Simulation summary

crystal	space group	functional	hole effective mass (harmonic mean over directions) [m_e]
CaBi2S4	R-3m	r²SCAN+rVV10	0.887